Calculated properties

Q: What does r²SCAN+rVV10 give for orthorhombic S2O6I2F2 (P212121, No. 19)?
A: The mean Bader charge (S) is 4.03 e, the mean Bader charge (I) is 0.67 e, the mean Bader charge (O) is -1.33 e and the mean Bader charge (F) is -0.72 e.

Task: estimate the r²SCAN+rVV10 result for K2SrGaBr5 (Cmc21).
Answer: mean Bader charge (K) 0.86 e, mean Bader charge (Sr) 1.58 e, mean Bader charge (Ga) 0.64 e and mean Bader charge (Br) -0.79 e